DFT results

When SrAu2InSn (Imm2, no. 44) is calculated with OFR2, the density of states within about 0.2 eV of the Fermi level is 0.431 states/eV per atom.